| Formula | Symmetry | Case | Functional | Remark | Result |
|---|---|---|---|---|---|
| ordered Mo0.5W0.5O3 | P4mm, #99 | - | DFT-r2SCAN | - | volume per atom 14.1 Å³ per atom |
| ordered InTe0.5Se0.5 | P3m1, #156 | - | SevenNet-0+D3(BJ) (machine-learned potential) | - | ΔEf -0.37 eV/atom |
| Nb2Pt | P4/nmm | - | SevenNet-l3i5 (machine-learned potential) | without LO-TO splitting | ω_max(Γ) 193 cm⁻¹ |
| Rb3CoH6 | Fm-3m | -1.2% biaxial strain in the (111) plane | MS2 | - | strain energy 0.704 meV atom⁻¹; average in-plane normal stress (+ tensile, − compressive) -0.547 GPa |
| vanadium pentoxide | C2/c, #15 | using the Ta2O5 cell parameters | DFT-r2SCAN | - | hole effective mass (harmonic mean over directions) 1.980 mₑ |
| Zn3Se2Te | P3m1, #156 | - | MS2 | doubtful: it includes the strain energy of another functional's geometry | ΔEf -0.55 eV/atom |
| MgSc3Se | Cmcm, #63 | - | DFT-r2SCAN | - | volume per atom 23.7 Å³ per atom |
| TiIr2B4 | Immm, #71 | using the TiCo2B4 cell parameters | PBEsol+DMFT | - | calculated energy band gap 0.00 eV |
| cesium vanadium trichloride | P6_3/mmc, #194 | biaxially strained by +0.5% in the (0001) plane | PBEsol+DMFT | - | maximum PM-phase persistent d-shell moment 2.914 μB; largest instantaneous d-shell magnetic moment 3.005 μB |
| MoRuCo | P63/mmc | +2.25% uniaxial strain along [1-100], other dimensions held | vdW-DF2 | - | calculated energy band gap 0.00 eV |
| Zn6TeS5 | P31m, #157 | - | DFT-HSE06 | - | calculated minimum direct band gap 2.964 eV; hole effective mass (harmonic mean over directions) 0.448 mₑ |
| Ca5CrNi2O8 | P4/mmm, #123 | - | SevenNet-0 (machine-learned potential) | without LO-TO splitting | ω_max(Γ) 535 cm⁻¹ |
| ilmenite-type zinc metagermanate | R-3, #148 | [1-100]–[0001] shear strain: +4.5% | DFT-HSE06 | - | calculated minimum direct band gap 4.596 eV; strain energy 2.015 meV atom⁻¹; shear stress 1.421 GPa |
| Mg4PdRh | Cmmm, #65 | - | vdW-DF3-opt2 | - | ΔEf -0.45 eV/atom |
| MnNi6Hg | P-6m2, #187 | - | PET-OMat-S (machine-learned potential) | - | second-order elastic constant C44 50.97 GPa; νH 0.347; speed of sound (longitudinal, polycrystalline) 4.768 km s⁻¹; polycrystalline transverse sound velocity 2.305 km s⁻¹; θD from elastic constants 333.8 K |
| Mg2ZnSe2Te | I-4m2 | - | DFT-PBEsol | - | ΔEf -0.86 eV/atom |
| Nb2PtAl3 | P6_3/mmc, #194 | - | DFT-r2SCAN | - | mass per unit volume 8.215 g/cm^3; average distance from each atom to its closest neighbor 2.623 Å; unit-cell parameter a 5.196 Å; c-axis length 7.987 Å; Pt-site bond length averaged over the 6 nearest neighbours 2.520 Å |
| HfWN2 | P-6 | +1.6% biaxial strain in the (10-10) plane | DFT-PBEsol | - | volume per atom 11.6 Å³ per atom |
| Au2Pb3 | P6_3/mmc, #194 | biaxially strained by +0.5% in the (0001) plane | DFT-HSE06 | - | volume per atom 27.1 Å³ per atom |
| ScTi4Al5 | P4/mmm, #123 | - | MS0 | doubtful: it includes the strain energy of another functional's geometry | ΔEf -0.43 eV/atom |
| KMg3CdP3 | Pmm2 | - | PET-OMat-S (machine-learned potential) | - | volume per atom 24.3 Å³ per atom |
| ordered Ga0.75Al0.25P0.25Sb0.75 | R3m, #160 | - | DFT-HSE06 | doubtful: it includes the strain energy of another functional's geometry | ΔEf -0.27 eV/atom |
| Cs2CdClI3 | Immm | - | DFT-HSE06 | - | calculated energy band gap 2.86 eV |
| Mn2Fe2Pd3 | Imm2 | - | DFT-PBEsol | doubtful | electronic density of states near the Fermi level (within about 0.2 eV) 0.950 states/eV per atom; electron spin polarization in an energy window around EF 7.93 %; largest single-site spin moment (m_max) 2.516 μB |